Simulation summary

PBE+D3 gives the (10-10) surface of GaAl in R-3m (5.0 Å film) a work function of 4.2 eV.
r²SCAN+SOC predicts that a (010) slab of CaZrSi2 (about 8 Å thick (on the ordered crystal's own axes), with La for the outermost Ca) has a work function of 3.3 eV.